Calculated properties

Compound, Symmetry, Case, Functional, Remark, Result
α-AlF3(01-12) at its fivefold site, -, "top Al atom (originally bonded to 5 F) carrying 1 dmae (the surface has 1 F fewer; dmae = 2-dimethylaminoethoxide), 1.92 nm² cell", r2SCAN+rVV10, -, Bader charge of the Al atom 2.63 e; total Bader charge of the ligands -0.78 e; outward displacement of the Al atom 0.45 Å; length of the Al atom's shortest bond to the surface 1.79 Å; number of the Al atom's remaining bonds to the surface 4
"SiH2Cl2 adsorbed on hydroxylated tetragonal SrTiO3(001), SrO-terminated, with 3.3 OH bridging two Sr and 3.3 lattice OH per nm²", -, molecularly adsorbed at 0.83 per nm², RPBE-D3//r2SCAN+rVV10, "not checked against measurements; partly dissociated, with a bond stretched by over 18%; the real surface's reconstruction is left out; the surface is metastable, as it has a lower form; at best metastable, as a reacted form is lower in r2SCAN+rVV10; a bond of the surface opens", adsorption energy (negative if bound) -1.97 eV
α-Al2O3, -, "Cl_O-Zn_Al pair, charge 0, atom: Zn with 5 O at 1.86 to 2.41 Å and 1 Cl at 2.35 Å, part of the defect", r2SCAN ΔSCF, "such values missed their lab check, which had only other elements", core-level Zn 2p binding-energy shift (relative to Zn on Al's site at charge -1) 0.88 eV; initial-state part of the Zn 2p shift (relative to Zn on Al's site at charge -1) 1.09 eV; final-state (screening) part of the Zn 2p shift (relative to Zn on Al's site at charge -1) -0.21 eV
amorphous In-Ga oxide (In:Ga = 1:2), -, "O atom (of a hydroxyl; neighbours Ga at 1.81 Å (which has 4 O), Ga at 2.06 Å (4 O); H at 0.981 Å; 0.98 Å from the defect) at interstitial H (charge -1; as a hydroxyl; nearest metals Ga at 2.4 Å, Ga at 2.5 Å, Ga at 2.7 Å, Ga at 2.8 Å and In at 3.2 Å)", HSE06 on r2SCAN geometries, "such values missed their lab check; a learned potential made the glass; it may ionize in a larger cell; metals trap two of the electrons, and in HSE06 such forms are almost never as stable as charge +1", quadrupole coupling C_Q of ¹⁷O 7.10 MHz; field-gradient asymmetry η 0.73
gaseous Si(NEtMe)(OMe)2, -, name: (ethylmethylamido)dimethoxosilicon, binary-encounter-Bethe (BEB) theory on G0W0 levels//ωB97X-D3(BJ), not checked against measurements, total electron-impact ionization cross section at 50 eV 22.6 Å²; total electron-impact ionization cross section at 70 eV 24.1 Å²; total electron-impact ionization cross section at 100 eV 23.6 Å²; total electron-impact ionization cross section at 200 eV 18.9 Å²; total electron-impact ionization cross section at 500 eV 11.2 Å²; total electron-impact ionization cross section at 1000 eV 6.78 Å²
Al(CH3CH(CH2)CH3)Cl on the Al/Ru-terminated RuAl(110) surface, -, -, optB88-vdW//rev-vdW-DF2, the same calculation in rev-vdW-DF2 missed its lab check, "formation energy (against Al(s), CH4(g), HCl(g) and H2(g)) -0.83 eV"
Al1 N1, -, "Ca_Al, charge 0, spin 1/2, about Cs symmetry, nucleus: Ca with 5 N at 2.18 to 2.91 Å, part of the defect, 2.22 Å from the atom with the most spin", hybrid DFT (HSE06), -, quadrupole coupling eQVzz/h of ⁴³Ca -4.01 MHz; field-gradient asymmetry η 0.29; net spin on the atom (in its Voronoi cell) 0.047 electrons; net s spin on the atom (in its PAW sphere) 0.003 electrons; net p spin on the atom (in its PAW sphere) 0.014 electrons; net d spin on the atom (in its PAW sphere) 0.031 electrons
4H-SiC, "P63mc, No. 186", "phosphorus substitutional on silicon complexed with a vanadium substitutional on silicon, 4H polytype, charge +1, spin 1/2, on the quasi-cubic site of Si and the quasi-cubic site of Si, about C1 symmetry, nucleus: Si with 4 C at 1.88 to 1.90 Å, 3.13 Å from the atom with the most spin, mean of 2 alike", hybrid DFT (HSE06), -, net spin on the atom (in its Voronoi cell) 0.005 electrons; net s spin on the atom (in its PAW sphere) 0.002 electrons; net p spin on the atom (in its PAW sphere) 0.003 electrons